First-principles data

Formula, Case, Method, Remark, Result
amorphous InGaZnO4, "In atom (bonded to 6 O; to 5 O without the defect; 3.92 Å from the defect) at an O vacancy (charge +2; the missing O was bonded to 2 Ga and 1 Zn; nearest metals Ga at 2.1 Å, Zn at 2.2 Å, Ga at 2.6 Å, Zn at 3.0 Å and In at 3.2 Å)", HSE06 on r²SCAN geometries, "such values missed their lab check, which had only other elements; a learned potential made the glass", C_Q (e²qQ/h) of ¹¹⁵In 161 MHz
a-In–Ga–Zn–O with cation ratio In:Ga:Zn = 4:1:1, "In atom (bonded to 5 O; 3.76 Å from the defect) at interstitial H (charge -1; as a hydroxyl; nearest metals In at 2.3 Å, Zn at 2.4 Å, In at 2.5 Å, Zn at 2.5 Å and In at 2.7 Å)", LAK on r²SCAN geometries, "such values missed their lab check, which had only other elements; a learned potential made the glass; it may ionize in a larger cell; metals trap two of the electrons, and in HSE06 such forms are almost never as stable as charge +1", C_Q (e²qQ/h) of ¹¹⁵In 151 MHz
amorphous InZnO_x (In/Zn = 5/1), "In atom (bonded to 6 O; 2.88 Å from the defect) at interstitial H (charge -1; as a hydroxyl; nearest metals In at 2.6 Å, In at 2.7 Å, In at 2.8 Å, In at 2.9 Å and In at 2.9 Å)", HSE06 on r²SCAN geometries, "such values missed their lab check, which had only other elements; a learned potential made the glass; it may ionize in a larger cell; metals trap two of the electrons, and in HSE06 such forms are almost never as stable as charge +1; includes a lasting rearrangement of the glass", C_Q (e²qQ/h) of ¹¹⁵In 212 MHz
a-In–Ga–Zn–O with cation ratio In:Ga:Zn = 2:1:3, "In atom (bonded to 6 O at 2.09 to 2.39 Å), defect-free, quenched sample 1", LAK on r²SCAN geometries, "such values missed their lab check, which had only other elements; a learned potential made the glass", C_Q (e²qQ/h) of ¹¹⁵In 109 MHz
amorphous In-Ga-Zn oxide (In:Ga:Zn = 3:1:1), "In atom (bonded to 6 O at 2.08 to 2.35 Å), defect-free, quenched sample 4", LAK on r²SCAN geometries, "such values missed their lab check, which had only other elements; a learned potential made the glass; the sign means little, as η is near 1", C_Q (e²qQ/h) of ¹¹⁵In 185 MHz
a-In–Ga–Zn–O with cation ratio In:Ga:Zn = 2:2:1, "In atom (bonded to 6 O; 2.76 Å from the defect) at interstitial H (charge +1; as a hydroxyl; nearest metals Zn at 2.4 Å, Zn at 2.6 Å, In at 2.7 Å, In at 2.7 Å and In at 2.8 Å)", LAK on r²SCAN geometries, "such values missed their lab check, which had only other elements; a learned potential made the glass; the sign means little, as η is near 1", C_Q (e²qQ/h) of ¹¹⁵In 98 MHz
a-In–Ga–Zn–O with cation ratio In:Ga:Zn = 3:1:2, "In atom (bonded to 4 O at 2.05 to 2.15 Å), defect-free, quenched sample 1", LAK on r²SCAN geometries, "such values missed their lab check, which had only other elements; a learned potential made the glass; the sign means little, as η is near 1", C_Q (e²qQ/h) of ¹¹⁵In 260 MHz
a-In–Ga–Zn–O with cation ratio In:Ga:Zn = 1:1:4, "In atom (bonded to 6 O at 2.12 to 2.57 Å), defect-free, quenched sample 4", r2SCAN meta-GGA, "such values missed their lab check, which had only other elements; a learned potential made the glass", C_Q (e²qQ/h) of ¹¹⁵In 236 MHz; quadrupolar asymmetry 0.43